We ran ωB97M-V/SMD//B3LYP-D4 on the aqueous-phase attack of the HF2⁻ ion that cleaves the Si–N bond of Si(OH)3-NHSiH3 (a cluster representing silicon nitride) (1 M etchant, 3 more waters treated explicitly, associative channel) (remark: this method missed its lab check) and found that its Gibbs energy of the product complex relative to the separated reactants (25 °C) is -34.7 kJ/mol.
When Si–Si bond scission by aqueous OH⁻ in Si(GeH3)2(OH)-SiH3 (SiGe cluster model) (1 M etchant, 3 more waters treated explicitly, associative channel) is calculated with PBE0-D3(BJ)/SMD//B3LYP-D4 (remark: this method missed its lab check), the Gibbs energy of the product complex relative to the separated reactants (25 °C) is -76.7 kJ/mol.
We ran LC-ωPBE-D3(BJ)/SMD//B3LYP-D4 on aqueous Si-Ge scission with HF2⁻ as the etching species (Si(GeH3)(OH)2-GeH3 cluster for SiGe) (no further explicit waters, etchant at 1 mol/L, associative path) (remark: this method missed its lab check; with so few waters the separated reactants lie too high, so the etchant seems too reactive) and found that its Gibbs energy of the product complex relative to the separated reactants (25 °C) is -78.4 kJ/mol.
When aqueous Sn-O scission with HF2⁻ as the etching species (Sn(OH)3-OSn(OH)3 cluster for SnO2) (1 M etchant, 3 more waters treated explicitly, bond from the metal to the incoming group forms first) is calculated with LC-ωPBE-D3(BJ)/SMD//B3LYP-D4 (remark: this method missed its lab check; includes the metal's uptake of water; the metal may hold too few waters; forms with a further bridge, which can be much lower, were left out), the Gibbs energy of the product complex relative to the separated reactants (25 °C) is -95.5 kJ/mol.
We ran LC-ωPBE-D3(BJ)/SMD//B3LYP-D4 on F⁻-assisted hydrolysis of the Si–N bond in the silicon nitride cluster model SiF3-NHSiH3 in aqueous solution (1 M etchant, 3 more waters treated explicitly, associative channel) (remark: this method missed its lab check) and found that its Gibbs energy of the product complex relative to the separated reactants (25 °C) is -37.9 kJ/mol.
We ran LC-ωPBE-D3(BJ)/SMD//B3LYP-D4 on the aqueous cleavage of the Si-F bond of Si(OSiH3)(OH)2-F (a cluster model of fluorinated SiO2) by acid hydrolysis with H3O⁺ (1 M etchant, 3 more waters treated explicitly, associative channel) (remark: this method missed its lab check; probably too high, as the hydronium must stay beside the bond) and found that its Gibbs energy of the product complex relative to the separated reactants (25 °C) is 62.3 kJ/mol.
When the aqueous cleavage of the Si-O bond of Si(CH2SiH3)(OH)2-OSiH3 (a cluster model of a low-k film or a silane's monolayer) by HF2⁻ (1 M etchant, 3 more waters treated explicitly, associative channel) is calculated with LC-ωPBE-D3(BJ)/SMD//B3LYP-D4 (remark: this method missed its lab check), the Gibbs energy of the product complex relative to the separated reactants (25 °C) is 20.1 kJ/mol.
When the reaction of NH2O⁻(aq) with the low-k SiOCH model cluster Si(OSiH3)3-CH3 that cleaves the Si–C bond (1 M etchant, 3 more waters treated explicitly, associative channel) is calculated with ωB97M-V/C-PCM//B3LYP-D4 (remark: this method missed its lab check), the Gibbs energy of the product complex relative to the separated reactants (25 °C) is -99.8 kJ/mol.
We ran ωB97M-V/SMD//B3LYP-D4 on the aqueous cleavage of the Ti-O bond of TiF3-OTi(OH)3 (a cluster model of TiO2) by H3PO4 (3 further explicit waters, etchant at 1 mol/L, a path on which the metal first binds the new group) (remark: this method missed its lab check; includes the metal's uptake of water; the metal may hold too few waters; forms with a further bridge, which can be much lower, were left out) and found that its Gibbs energy of the product complex relative to the separated reactants (25 °C) is 2.1 kJ/mol.
We ran ωB97M-V/SMD//B3LYP-D4 on Ge(SiH3)(OH)2-H + OH⁻ (aqueous Ge-H cleavage, SiGe cluster model) (1 M etchant, 3 more waters treated explicitly, associative channel) (remark: this method missed its lab check) and found that its Gibbs energy of the product complex relative to the separated reactants (25 °C) is -11.4 kJ/mol.
We ran LC-ωPBE-D3(BJ)/SMD//B3LYP-D4 on the aqueous cleavage of the Si-H bond of Si(OSiH3)3-H (a cluster model of silicon's native oxide) by OH⁻ with N(CH3)4⁺ (3 more waters included explicitly, 1 mol dm⁻³ etchant with its components already associated, proceeds associatively) (remark: this method missed its lab check) and found that its Gibbs energy of the product complex relative to the separated reactants (25 °C) is -97.8 kJ/mol.
When the Si–N scission of a water-solvated silicon nitride cluster (Si(NH2)(OH)2-N(SiH3)2) by HF in combination with the H3O⁺ cation (3 more waters included explicitly, 1 mol dm⁻³ etchant with its components already associated, proceeds associatively) is calculated with ωB97M-V/C-PCM//B3LYP-D4 (remark: this method missed its lab check), the Gibbs energy of the product complex relative to the separated reactants (25 °C) is -90.3 kJ/mol.
When the aqueous etching reaction in which HF acts with H3PO4 to split the Si–N bond of Si(NHSiH3)3-NH2 (a model cluster for Si3N4) (3 more waters included explicitly, 1 mol dm⁻³ etchant with its components already associated, proceeds associatively) is calculated with r2SCAN-D4/SMD//B3LYP-D4 (remark: this method missed its lab check), the Gibbs energy of the product complex relative to the separated reactants (25 °C) is -86.9 kJ/mol.
When wet-chemical Si-H bond oxidation by aqueous PAA (peracetic acid) in a Si(SiH3)2(OH)-H cluster representing silicon (multistep oxidation in 1 M etchant with 3 extra explicit solvent waters) is calculated with ωB97M-V/SMD//B3LYP-D4 (remark: this method missed its lab check), the Gibbs energy of the product complex relative to the separated reactants (25 °C) is -423.3 kJ/mol.
When Si-Si scission by OH⁻(aq) (Si model cluster: Si(SiH3)2(OH)-SiH3) (1 M etchant, 3 more waters treated explicitly, associative channel) is calculated with ωB97M-V/C-PCM//B3LYP-D4 (remark: this method missed its lab check), the Gibbs energy of the product complex relative to the separated reactants (25 °C) is -98.6 kJ/mol.
When the aqueous cleavage of the Al-O bond of Al(OH)2(H2O)-OSi(OH)3 (a cluster model of a silicate of Al) by HO2⁻ (keeping its O-O bond) (3 further explicit waters, etchant at 1 mol/L, a path on which the metal first binds the new group) is calculated with PBE0-D3(BJ)/SMD//B3LYP-D4 (remark: this method missed its lab check; includes the metal's uptake of water; the metal may hold too few waters; forms with a further bridge, which can be much lower, were left out), the Gibbs energy of the product complex relative to the separated reactants (25 °C) is -44.3 kJ/mol.
We ran LC-ωPBE-D3(BJ)/SMD//B3LYP-D4 on the aqueous cleavage of the Si-N bond of Si(NH2)3-NH2 (a cluster model of silicon nitride) by water (helped by ethylenediamine) (3 further explicit waters, etchant at 1 mol/L, associative path) (remark: this method missed its lab check) and found that its Gibbs energy of the product complex relative to the separated reactants (25 °C) is -31.6 kJ/mol.
We ran LC-ωPBE-D3(BJ)/SMD//B3LYP-D4 on the F⁻-assisted hydrolysis of the Si–Si bond in the silicon cluster model SiH(SiH3)2-SiH3 in aqueous solution (1 M etchant, 3 more waters treated explicitly, associative channel) (remark: this method missed its lab check) and found that its Gibbs energy of the product complex relative to the separated reactants (25 °C) is -15.8 kJ/mol.
When the aqueous cleavage of the B-O bond of B(OH)2-OSi(OH)3 (a cluster model of borosilicate glass) by water (helped by H2PO4⁻) (1 M etchant, 3 more waters treated explicitly, associative channel) is calculated with ωB97M-V/SMD//B3LYP-D4 (remark: this method missed its lab check), the Gibbs energy of the product complex relative to the separated reactants (25 °C) is 0.0 kJ/mol.
When Si-Si scission by NH2O⁻(aq) (Si model cluster: Si(OH)3-SiH3) (1 M etchant, 3 more waters treated explicitly, associative channel) is calculated with ωB97M-V/SMD//B3LYP-D4 (remark: this method missed its lab check), the Gibbs energy of the product complex relative to the separated reactants (25 °C) is -122.8 kJ/mol.
When the aqueous cleavage of the Si-O bond of Si(OH)3-OPO(OH)2 (a cluster model of phosphosilicate glass) by HF with H3O⁺ (3 more waters included explicitly, 1 mol dm⁻³ etchant with its components already associated, proceeds associatively) is calculated with ωB97M-V/SMD//B3LYP-D4 (remark: this method missed its lab check), the Gibbs energy of the product complex relative to the separated reactants (25 °C) is -28.0 kJ/mol.
We ran ωB97M-V/SMD//B3LYP-D4 on the aqueous cleavage of the Si-Si bond of SiH2(OH)-Si(SiH3)(GeH3)2 (a cluster model of SiGe) by HF2⁻ (3 further explicit waters, etchant at 1 mol/L, associative path) (remark: this method missed its lab check) and found that its Gibbs energy of the product complex relative to the separated reactants (25 °C) is -96.8 kJ/mol.
When the reaction of HF with SiH2F–GeH3 (model compound for SiGe) that cleaves the Si–Ge linkage in aqueous solution (1 M etchant, 3 more waters treated explicitly, associative channel) is calculated with ωB97M-V/C-PCM//B3LYP-D4 (remark: this method missed its lab check), the Gibbs energy of the product complex relative to the separated reactants (25 °C) is -74.5 kJ/mol.
We ran LC-ωPBE-D3(BJ)/SMD//B3LYP-D4 on the aqueous cleavage of the Si-O bond of Si(OH)3-OB(OH)3⁻ (a cluster model of borosilicate glass) by water (helped by H3PO4) (3 further explicit waters, etchant at 1 mol/L, associative path) (remark: this method missed its lab check) and found that its Gibbs energy of the product complex relative to the separated reactants (25 °C) is -9.4 kJ/mol.